Simulation summary

formula & system & functional & remark & energy of adsorption before reaction (negative = favourable) [eV] & product energy minus the sum of the isolated reactant energies [eV] \\
\hline
amorphous SiO$_{2}$ surface with OSiMe3 and OH coverages of 2.1 and 2.1 nm⁻², respectively & etch step (*O)3Si(OSi(CH3)3) + H2O(g) → (*O)2Si(OH)(OSi(CH3)3) + *OH (H2O breaking the Si-O back bond), Si site with initial Si-O bond lengths of 1.59, 1.61, 1.65 and 1.65 Å, cleavage of the 1.65 Å bond, 1.45 nm² surface cell & HSE06-D3(BJ)//r2SCAN+rVV10 with a ωB97M-V cluster correction & not checked against measurements; one patch of a glass that a learned potential made; one site of one small amorphous model & -0.32 & -1.02 \\